Computed values

crystal, case, method, remark, areal number density of film Sc to electrode Hf contacts [per nm²], minimum Sc(film)–Hf(electrode) interatomic distance d_min [angstrom], mean interfacial bond length between film Sc and electrode Hf [angstrom]
wurtzite Ga0.67Sc0.33N(0001) capacitor with Hf(0001) electrodes under short-circuit boundary conditions, "8 cation planes thick, ordered alloy with zigzag chains of the rarer cation, hcp Hf strained to fit the film, single domain, at the interface that the polarization points toward", r2SCAN+rVV10, not checked against measurements; an interface reacted; the film reconstructed here, 17.6, 3.21, 3.53